Simulation summary

r2SCAN run on Mo_Si at the (114)[1-10] symmetric tilt grain boundary in C11b MoSi₂, replacing Si at a distance of 0.6 Å from the grain-boundary plane, 0.81 nm² per antisite atom (remark: not checked against measurements) finished: energy of the segregated solute minus that of the solute on a substitutional site in bulk MoSi₂ = -2.00 eV